DFT results

Crystal, System, Method, Remark, Harmonic frequency [1/cm], Anharmonic frequency (Morse estimate) [1/cm], Harmonic frequency of the deuterated isotopologue (D replacing H) [1/cm]
alpha-cristobalite SiO₂ (101) surface carrying 4.9 × 10¹⁴ single silanols/cm², "band of the O-H stretch of OH bonded to Si (one mode per cell) at the reacting site after the step O-HfCl3* + glycol → O-HfCl2(OCH2CH2OH)* + HCl (earlier: HfCl4 binds at O-H and loses Cl as HCl), in-plane cell area of 1.6 nm²", r2SCAN+rVV10, such values missed their lab check in r2SCAN+rVV10; the product may have lower forms, 3809, 3623, 2773